When NbZrO4 (P-4m2) is calculated with MACE-MPA-0 (machine-learned potential), the cell volume per atom is 11.3 Å^3/atom.
When monoclinic Hf2GeSiO8 (No. 6) is calculated with SevenNet-l3i5+D3(BJ) (machine-learned potential), the cell volume per atom is 10.6 Å^3/atom.
When monoclinic Ga3AlB2P6 (No. 8) is calculated with PBE, the cell volume per atom is 17.5 Å^3/atom.
When monoclinic ScAl2B5N8 (No. 8) is calculated with PBEsol, the cell volume per atom is 7.9 Å^3/atom.